Calculated properties

Crystal & Symmetry & System & Theory & Mo site moment, m(Mo) [μB] \\
\hline
Cu & Fm$\bar{3}$m & molybdenum as a solute on the (111) face, unreconstructed, with the B step (close-packed, with a triangular microfacet), on the vicinal (332) surface with terraces 11.7 Å wide, one Mo per 7.6 Å of step, with Mo in place of a top-layer Cu atom in the terrace's middle & PBEsol & 0.0 \\